First-principles data

## HfZr2O6 (P42/nmc)
hybrid DFT (HSE06) results
calculated band gap: 5.85 eV

## SrCaU2O8 (R-3m)
DFT (r2SCAN) results
calculated band gap: 2.39 eV